First-principles data

At the r2SCAN level, the (010) surface of CaZn3Se4 in Amm2 (15.2 Å film) (remark: doubtful: it includes the strain energy of another functional's geometry) shows a surface energy of 1.0 J/m2.